Computed values

[HSE] 4H-SiC (P63mc), In on Si's site, 4H polytype, hexagonal (h) Si site, charge -1 (remark: from a small supercell, whose images affect the defect strongly): In–C interatomic distance (3 closest C neighbours) = 2.10 Å, In–C bond-stretching stiffness for each of the 3 C atoms closest to In = 11.7 eV/Å², separation between indium and its 4th closest neighboring carbon atom = 2.12 Å, In–C stretching force constant for the 4th nearest C atom = 10.8 eV/Å²